Computed values

According to r²SCAN with HSE06 band edges, Pd on Ga's site in GaAl7N8 (Cm) (an ordered alloy) (remark: less sure for a partly filled d or f shell; the host's gap may be too narrow) has a (+/2+) double donor level above the valence band of 0.49 eV, a (+/2+) double donor level below the conduction band of 4.74 eV, a (0/+) donor level above the valence band of 1.34 eV, a (0/+) donor level below the conduction band of 3.88 eV, a (-/0) acceptor level above the valence band of 2.76 eV and a (-/0) acceptor level below the conduction band of 2.47 eV.